Computed values

| Formula | System | Method | Remark | Minimum pseudocubic lattice parameter [Å] | Intermediate pseudocubic lattice constant [Å] | Longest pseudocubic axis [Å] |
|---|---|---|---|---|---|---|
| La-doped monoclinic ZrO2 (P21/c) with La on 6.25% of cation sites and charge-compensating vacancies on 1.56% of O sites | Zr30La2O63 SQS supercell, one configuration, matched to the polar phase's (111) plane at +3% biaxial strain, own lowest-energy orientation | DFT (LDA) | not checked against measurements | 4.986 | 5.134 | 5.340 |